Calculations on EtSH adsorbed on bare monoclinic HfO2(-111) (coverage 0.76 per nm², intact) with HSE06-D3//r2SCAN+rVV10 (remark: not checked against measurements; at best metastable, as a reacted form is lower in r2SCAN+rVV10) yield an adsorption energy (negative if bound) of -1.25 eV.